{"compound": "C3Si4Sn (11-20)", "space_group": "R3m, no. 160", "system": "8.3 Å thin film", "method": "SOGGA", "density of states within about 0.2 eV of the Fermi level [states/eV per atom]": 0.218}
{"compound": "Ag3Ca2In2 (001)", "space_group": "C2/m, no. 12", "system": "6.5 Å thin film", "method": "DFT-r2SCAN", "remark": "doubtful", "density of states within about 0.2 eV of the Fermi level [states/eV per atom]": 0.390}
{"compound": "PdSc2Zr (110)", "space_group": "P4/mmm, no. 123", "system": "11.6 Å thin film", "method": "WC", "density of states within about 0.2 eV of the Fermi level [states/eV per atom]": 1.180}
{"compound": "rutile vanadium dioxide (101)", "space_group": "P4_2/mnm, no. 136", "system": "7.2 Å thin film", "method": "DFT-r2SCAN", "density of states within about 0.2 eV of the Fermi level [states/eV per atom]": 0.214, "spin polarisation near the Fermi level [%]": 100, "largest spin moment on one atom [μB]": 1.472}